DFT results

PET-MAD-S 1.6 (machine-learned potential) predicts that W4MoCAs4 (P3m1) (-2.25% biaxial strain in the (11-20) plane, other dimensions held) has an E_strain of 27.08 meV per atom and an average in-plane stress (σxx + σyy)/2 (tensile > 0) of -13.76 GPa. PET-OMAD-S (machine-learned potential) predicts that Cd1 Hg1 Mg2 Se4 (Pmm2) (+3% shear strain between [010] and [100]) has an E_strain of 0.622 meV per atom and a shear stress of 0.240 GPa. r²SCAN+rVV10 predicts that As1 O6 Pb1 Sb1 (P-31c) (+2.4% biaxial strain in the (0001) plane) (remark: doubtful: it includes the strain energy of another functional's geometry) has an E_strain of 22.53 meV per atom. DFT (PBEsol) gives Na3PaF8 (I4/mmm) (-1.2% uniaxial strain along [001]) an E_strain of 0.534 meV per atom and a longitudinal stress in uniaxial tension (+) or compression (−) of -1.052 GPa. MACE-MPA-0 (machine-learned potential) gives V3Sb2 (R-3m) (+2% biaxial strain in the (0001) plane, other dimensions held) an E_strain of 11.19 meV per atom and an average in-plane stress (σxx + σyy)/2 (tensile > 0) of 4.749 GPa. PBE+D3 gives Ga4 S1 Te3 (P3m1) (-2% biaxial strain in the (0001) plane) an E_strain of 6.583 meV per atom and an average in-plane stress (σxx + σyy)/2 (tensile > 0) of -1.840 GPa. MACE-MPA-0 (machine-learned potential) gives Mg3 O4 Zn1 (Cmmm) (+1% uniaxial strain along [100]) an E_strain of 0.725 meV per atom and a longitudinal stress in uniaxial tension (+) or compression (−) of 2.358 GPa. DFT (PBE) predicts that ZrTi3O8 (C222) (+1% uniaxial strain along [001]) has an E_strain of 0.565 meV per atom and a longitudinal stress in uniaxial tension (+) or compression (−) of 1.486 GPa. MACE-MPA-0 (machine-learned potential) gives Al1 As5 In4 (I-4m2) (-2.4% uniaxial strain along [100], other dimensions held) an E_strain of 5.045 meV per atom and a longitudinal stress in uniaxial tension (+) or compression (−) of -2.426 GPa. PET-OMat-S (machine-learned potential) predicts that Zr6TiN7 (R-3m) (+1% biaxial strain in the (0001) plane) has an E_strain of 2.880 meV per atom and an average in-plane stress (σxx + σyy)/2 (tensile > 0) of 3.878 GPa. DFT-LDA gives Mg1 O4 Zn3 (Cm) (+1.2% biaxial strain in the (100) plane) (remark: doubtful: it includes the strain energy of another functional's geometry) an E_strain of 5.911 meV per atom. r2SCAN meta-GGA predicts that a freestanding sheet of Ga1 Se1 (+2.25% biaxial strain in its plane) has an E_strain of 8.873 meV per atom and a mean in-plane 2D stress (positive = tensile) of 2.064 N/m.